[PBE0-D3(BJ)//ωB97X-D3(BJ)] gas-phase ion-pair formation e⁻ + AlF3(OMe2) → AlF3⁻ + Me2O⁺ + e⁻ (remark: not checked against measurements): thermochemical threshold energy at 0 K = 10.00 eV
[PBE0-D3(BJ)//ωB97X-D3(BJ)] the gas-phase dissociative ionization e⁻ + GeH3(NEtMe) → GeH3⁺ + NEtMe + 2 e⁻ (remark: not checked against measurements): thermochemical threshold energy at 0 K = 10.84 eV
[CCSD(T)//ωB97X-D3(BJ)] process ClCO(g) + e⁻ → CO(g) + Cl⁺(g) + 2e⁻ (remark: not checked against measurements): thermochemical threshold energy at 0 K = 13.11 eV
[ωB97M-V//ωB97X-D3(BJ)] reaction Si2Cl6(g) + e⁻ → Si(SiCl3)Cl2(g) + Cl⁻(g) (remark: not checked against measurements): thermochemical threshold energy at 0 K = 1.06 eV
[B2GP-PLYP-D3(BJ)//ωB97X-D3(BJ)] gas-phase electron-impact dissociative ionization Mo(CO)4(NH3) + e⁻ → CO⁺ + Mo(CO)3(NH3) + 2e⁻ (remark: not checked against measurements): thermochemical threshold energy at 0 K = 15.65 eV
[B2GP-PLYP-D3(BJ)//ωB97X-D3(BJ)] polar dissociation of an isolated CoCl(OH) molecule to CoCl⁺ and OH⁻ by electron impact (remark: not checked against measurements): thermochemical threshold energy at 0 K = 11.05 eV
[B2GP-PLYP-D3(BJ)//ωB97X-D3(BJ)] the gas-phase dissociative electron attachment e⁻ + AlClBr2 → AlClBr⁻ + Br (remark: not checked against measurements): thermochemical threshold energy at 0 K = 1.84 eV
[ωB97M-V//ωB97X-D3(BJ)] the gas-phase dissociative electron attachment e⁻ + Zr(OMe) → Zr + OCH3⁻ (remark: not checked against measurements; an atom's spin-orbit lowering may be too small): thermochemical threshold energy at 0 K = 3.27 eV